First-principles data

- Ir(111) surface carrying 7.9 adsorbed sulfur atoms per nm², with no termination before adsorption, 0.76 nm² supercell: r²SCAN+rVV10 (remark: from a provisional projection) ICOHP_avg,before of retained Ir–Ir back bonds for surface Ir that ends up bonded to 1 added S -1.53 eV, avg. ICOHP (Ir–Ir back bonds, intact), after modification, surface Ir bound to 1 added S -1.42 eV